Simulation summary

With HSE06, we obtain for a Gd-for-Y substitution in trigonal YOF a distance from the Gd atom to its nearest neighbour, O (charge 0) of 2.30 Å and a displacement of the Gd atom from the lattice site (charge 0) of 0.01 Å.
Calculations on a Gd-for-Ce substitution in ceria (CeO2) (space group Fm-3m) with HSE06 yield a distance from the Gd atom to its nearest neighbour, O (charge -1) of 2.40 Å and a displacement of the Gd atom from the lattice site (charge -1) of 0.00 Å.
Calculations on a Gd-for-Ti substitution in cubic SrTiO3 with r²SCAN yield a distance from the Gd atom to its nearest neighbour, O (charge +1) of 2.14 Å, a displacement of the Gd atom from the lattice site (charge +1) of 0.19 Å, a distance from the Gd atom to its nearest neighbour, O (charge -1) of 2.15 Å and a displacement of the Gd atom from the lattice site (charge -1) of 0.00 Å.
With HSE06, we obtain for a Gd-for-Ge substitution in α-quartz GeO2 a distance from the Gd atom to its nearest neighbour, O (charge -1) of 2.14 Å and a displacement of the Gd atom from the lattice site (charge -1) of 0.27 Å.